{"compound": "monoclinic zirconium selenide ZrSe₂", "space_group": "P2₁/c", "system": "Ta_Zr center, 12.5% Ta-doped", "method": "PBEsol", "remark": "doubtful: the moment doesn't fit the electron count, so bands are partly filled on this k-mesh", "total magnetic moment per cell [Bohr magnetons]": 0.538, "maximum site-projected spin moment [Bohr magnetons]": 0.222}
{"compound": "D019 WCo3", "space_group": "P63/mmc", "system": "Mo substituting for W, 1 in 6", "method": "PBE", "total magnetic moment per cell [Bohr magnetons]": 5.507, "maximum site-projected spin moment [Bohr magnetons]": 0.381}
{"compound": "trigonal Mo₂SSeTe₂", "space_group": "P3m1", "system": "V_S× center, supercell size: 24 atoms", "method": "optB88-vdW", "remark": "doubtful", "total magnetic moment per cell [Bohr magnetons]": 0.243, "maximum site-projected spin moment [Bohr magnetons]": 0.085}
{"compound": "WMoS4", "space_group": "P-6m2", "system": "Cl substituting for S (next to 3 W), 1 in 16", "method": "LDA", "remark": "doubtful", "total magnetic moment per cell [Bohr magnetons]": 0.000, "maximum site-projected spin moment [Bohr magnetons]": 0.000}